{"formula": "W3CrAg2Sc2O16", "sg": "P-4m2", "xc": "PET-MAD-S 1.6 (machine-learned potential)", "maximum phonon frequency at Γ (simulation cell) [cm-1]": 969.6}
{"formula": "ScK3H6", "sg": "C2/m", "xc": "PET-MAD-S 1.6 (machine-learned potential)", "maximum phonon frequency at Γ (simulation cell) [cm-1]": 1448}
{"formula": "Sn4Pb4Se5STe2", "sg": "Fmm2", "xc": "PET-OMat-S (machine-learned potential)", "maximum phonon frequency at Γ (simulation cell) [cm-1]": 148.7, "ΔE_mix vs. Pmm2 Pb2Sn2S3Te and Pmm2 Pb2Sn2Se3Te [meV atom⁻¹]": -1.749}
{"formula": "Al2Y3N5", "sg": "Immm", "xc": "DFT-PBEsol", "maximum phonon frequency at Γ (simulation cell) [cm-1]": 688.5}
{"formula": "ZrHfSr2O6", "sg": "I4/m", "xc": "MACE-MPA-0 (machine-learned potential)", "maximum phonon frequency at Γ (simulation cell) [cm-1]": 775.0}
{"formula": "Cs2GeF2Br4", "sg": "I4/mmm", "xc": "PET-MAD-S 1.6 (machine-learned potential)", "maximum phonon frequency at Γ (simulation cell) [cm-1]": 574.4}
{"formula": "RaCaScSbO6", "sg": "F-43m", "xc": "DFT-PBEsol", "maximum phonon frequency at Γ (simulation cell) [cm-1]": 773.9}
{"formula": "Pb6SeS3Te2", "sg": "C2", "xc": "PET-OMAD-S (machine-learned potential)", "maximum phonon frequency at Γ (simulation cell) [cm-1]": 181.3, "ΔE_mix vs. Immm Pb3S2Te and Immm Pb3Se2Te [meV atom⁻¹]": 0.879}
{"formula": "Pt4SeS3O16", "sg": "Imm2", "xc": "SevenNet-0 (machine-learned potential)", "remark": "doubtful: it relaxed to a cell whose proportions differ from the given one's by over 8%", "maximum phonon frequency at Γ (simulation cell) [cm-1]": 988.0, "ΔE_mix vs. Cmcm PtSeO4 and Cmcm PtSO4 [meV atom⁻¹]": -1.211}
{"formula": "KLi2Au3P2", "sg": "R-3m", "xc": "SevenNet-0+D3(BJ) (machine-learned potential)", "maximum phonon frequency at Γ (simulation cell) [cm-1]": 367.1}
{"formula": "Hg2MgZnSe4", "sg": "I-4", "xc": "WC", "maximum phonon frequency at Γ (simulation cell) [cm-1]": 297.9}
{"formula": "CdAl3Pd12", "sg": "Im-3m", "xc": "PET-OMat-S (machine-learned potential)", "maximum phonon frequency at Γ (simulation cell) [cm-1]": 217.9}